Task: estimate the PET-MAD-S 1.6 (machine-learned potential) result for Ba₂La₂Cu₂S₄TeSe [Amm2, No. 38] (remark: doubtful: the cell and its end members may not have kept one structure).
Answer: mixing enthalpy with respect to Cmcm BaLaCuS₂Se and Cmcm BaLaCuS₂Te 4.874 meV atom⁻¹